Task: estimate the r2SCAN meta-GGA result for Ag2 Au3 Cu1 I8 in No. 5.
Answer: mean bond length at the Cu site for 4-fold coordination 2.587 Å and mean bond length at the Au site for 4-fold coordination 2.757 Å

Q: What does GGA-PBEsol give for Li3CuAgO4 in Cm?
A: The mean bond length at the Cu site for 4-fold coordination is 1.909 Å and the mean bond length at the Ag site for 4-fold coordination is 2.043 Å.

Task: estimate the r2SCAN meta-GGA result for Cu1 Ge2 Ni3 Si2 Sr4 in No. 42.
Answer: mean bond length at the Cu site for 4-fold coordination 2.384 Å